- La/Nb co-doped tetragonal HfO2 (P42/nmc) with 6.25% La and 6.25% Nb on the cation sites, zero external stress, random alloy modelled by one Hf28La2Nb2O64 SQS: r²SCAN+rVV10 (remark: this method missed its lab check; the tetragonal cell is distorted, and is tetragonal only on average) mean static k value at fixed strain 36.9, lowest principal static κ at fixed strain 21.5, intermediate principal value of the clamped static dielectric tensor 42.7, highest principal component of the static clamped-strain permittivity 46.6
- polar orthorhombic (Pca21) HfO2 with Mg on 3.12% of the cation sites and compensating vacancies on 1.56% of the O sites, (001) film at +2% biaxial strain, one quasi-random Hf31MgO63 cell: r²SCAN+rVV10 (remark: not checked against measurements) mean static k value at fixed strain 22.9, static dielectric constant normal to the film at fixed strain 23.5, mean high-frequency relative permittivity 4.65, clamped static relative permittivity along a (long axis) 19.7, static dielectric constant along b at fixed strain 25.6, static dielectric constant along the polar c axis at fixed strain 23.5
- tetragonal (P42/nmc) HfO2 with Mg on 6.25% of the cation sites and compensating vacancies on 3.12% of the O sites, clamped to the polar phase's (001) plane at 0% biaxial strain, in its own lowest orientation, one quasi-random Hf30Mg2O62 cell: r2SCAN (remark: the same calculation in r2SCAN+rVV10 missed its lab check; the tetragonal cell is distorted, and is tetragonal only on average) mean static k value at fixed strain 34.9, out-of-plane static permittivity at fixed strain, fourfold axis in plane 38.0, lowest principal static κ at fixed strain 19.1, intermediate principal value of the clamped static dielectric tensor 34.8, highest principal component of the static clamped-strain permittivity 50.7
- Pca2_1 HfO2:W with 12.5% W and 6.25% charge-compensating vacancies, both on the cation sublattice, zero external stress, random alloy modelled by one Hf26W4O64 SQS: HSE06 (remark: the cell is held, and may deform if free) mean static k value at fixed strain 25.9, clamped static relative permittivity along a (long axis) 20.8, static dielectric constant along b at fixed strain 26.4, static dielectric constant along the polar c axis at fixed strain 30.4
- anatase TiO2 co-doped with 1 In on Ti and 1 F on O sites per 8 formula units, lowest arrangement found, stress-free, space group Cmm2, the ideal anatase cell's axes a ≤ b, single domain at 0 K and fixed strain: LDA (remark: the same calculation in r2SCAN+rVV10 missed its lab check) Tr(ε_static)/3 40.8, static dielectric constant along a 38.0, zero-frequency dielectric constant for E ∥ b 61.1, static permittivity εc 23.2
- rutile-structured TiO2 with 2 gallium substituted for titanium and 1 missing oxygen atom per 8 formula units, lowest-energy configuration found, (001) film under -2% biaxial strain, space group P1, ideal rutile axes with a ≤ b, single domain, constant strain, 0 K: PBEsol (remark: the same calculation in r2SCAN+rVV10 missed its lab check; functionals disagree on whether it's polar; the cell is polar, so this may be a frozen ferroelectric's response; undoped rutile TiO2 comes out much too soft) Tr(ε_static)/3 85.6, zero-frequency dielectric constant for E ⊥ film plane 58.5, static dielectric constant along a 86.5, zero-frequency dielectric constant for E ∥ b 112, static permittivity εc 58.5
- polar orthorhombic HfO2 (space group Pca2_1) with 6.25% of the cations replaced by Ba and 6.25% by Mo, zero external stress, random alloy modelled by one Hf28Ba2Mo2O64 SQS: LDA mean static k value at fixed strain 26.6, clamped static relative permittivity along a (long axis) 22.8, static dielectric constant along b at fixed strain 30.3, static dielectric constant along the polar c axis at fixed strain 26.7
- C-doped m-HfO2 (P21/c), 6.25 cat% C, zero external stress, random alloy modelled by one Hf30C2O64 SQS: LDA mean static k value at fixed strain 16.3, lowest principal static κ at fixed strain 14.3, intermediate principal value of the clamped static dielectric tensor 16.9, highest principal component of the static clamped-strain permittivity 17.6